DFT results

* NbO$_3$Rb (211) [Pm$\bar{3}$m]: r2SCAN+rVV10 ionization potential (IP) 6.2 eV
* KN$_3$O$_3$Pa$_2$Th (001) [C2/m]: r2SCAN+rVV10 ionization potential (IP) 1.1 eV
* Be$_3$N$_4$W (010) [Pmn2$_1$]: r2SCAN ionization potential (IP) 6.3 eV
* BaGe (100) [P2$_1$/c]: r2SCAN ionization potential (IP) 1.8 eV
* O$_{10}$Th$_2$UY$_2$ (0001) [R$\bar{3}$m]: r2SCAN ionization potential (IP) 6.4 eV
* AlO$_8$V$_2$Yb (10$\bar{1}$) [C2/m]: r2SCAN ionization potential (IP) 8.0 eV
* KSiSrTe$_3$ (010) [Cmce]: r2SCAN ionization potential (IP) 4.7 eV
* Na6WN4 [P63mc], (10-10) surface: r2SCAN ionization potential (IP) 2.2 eV
* SmScS₃(121) surface [Pnma, no. 62]: r2SCAN (remark: 4f levels left out) ionization potential (IP) 6.2 eV
* Cu$_3$Mn$_2$O$_{12}$Ta$_2$ (100) [Pn$\bar{3}$]: r2SCAN+U ionization potential (IP) 6.5 eV
* H$_3$NO$_3$W (010) [Pc]: r2SCAN+rVV10 ionization potential (IP) 7.6 eV
* mullite-type Al$_4$Bi$_2$O$_9$ (010): r2SCAN ionization potential (IP) 5.9 eV
* AsPRhSi (001) [P2$_1$]: r2SCAN ionization potential (IP) 5.2 eV
* BeF$_2$ (0001) [R$\bar{3}$m]: r2SCAN+rVV10 ionization potential (IP) 10.5 eV
* AgCl$_2$Li (10$\bar{1}$4) [R$\bar{3}$m]: r2SCAN ionization potential (IP) 6.3 eV
* CrVO4-type InO$_4$P (112) [Cmcm]: r2SCAN ionization potential (IP) 8.2 eV
* F$_2$Mg$_2$Se (116) [I4$_1$/amd]: r2SCAN ionization potential (IP) 6.6 eV
* BeI$_4$Sr (001) [P2$_1$/c]: r2SCAN+rVV10 ionization potential (IP) 6.9 eV
* Cs$_2$GeMg (100) [Cmcm]: r2SCAN ionization potential (IP) 1.6 eV
* Al$_2$C$_2$Sr (001) [Pnma]: r2SCAN ionization potential (IP) 2.5 eV
* GaAlSb2 [R3m], (11-20) surface: r2SCAN+rVV10 ionization potential (IP) 4.9 eV
* GaIn$_3$Se$_3$ (100) [Pnnm]: r2SCAN+rVV10 ionization potential (IP) 4.8 eV
* UO₂(SO₄) [C2/m], (001) face: r2SCAN+rVV10 ionization potential (IP) 8.5 eV
* Ca$_2$Cl$_6$Ru (001) [C2/m]: r2SCAN+rVV10 ionization potential (IP) 5.8 eV